Simulation summary

[HISS] Ge-centred dangling bond with Si₂Ge back-bonds near the SiO₂/Si₀.₇₅Ge₀.₂₅(001) interface with Si₀.₇₅Ge₀.₂₅ at its own relaxed lattice constant, depth in Si₀.₇₅Ge₀.₂₅ = 1.4 Å, relative to interface 1 (remark: one site in one model; shallow levels aren't counted): most stable defect charge state with the Fermi energy at the valence-band maximum of Si₀.₇₅Ge₀.₂₅ = 1 e, thermodynamically stable charge state at E_F = E_CBM in Si₀.₇₅Ge₀.₂₅ = -1 e
[HSE06] O vacancy with added F near the interface of HfO2/SiO2 on Si0.75Ge0.25(001) strained to Si, 0.1 Å inside the amorphous SiO₂ layer, measured from interface 1 with the upper (001) face of Si₀.₇₅Ge₀.₂₅ (remark: one site in one model; shallow levels aren't counted): most stable defect charge state with the Fermi energy at the valence-band maximum of Si₀.₇₅Ge₀.₂₅ = 1 e, thermodynamically stable charge state at E_F = E_CBM in Si₀.₇₅Ge₀.₂₅ = -1 e
[HSE06] V_Si near the interface of a pseudomorphic Si₀.₇₅Ge₀.₂₅ epilayer on Si(001), site with 4 bonded Si neighbours, 7.5 Å into Si from interface 1 (remark: one site in one model; shallow levels aren't counted): most stable defect charge state with the Fermi energy at the valence-band maximum of Si₀.₇₅Ge₀.₂₅ = 0.00 e, thermodynamically stable charge state at E_F = E_CBM in Si₀.₇₅Ge₀.₂₅ = -2 e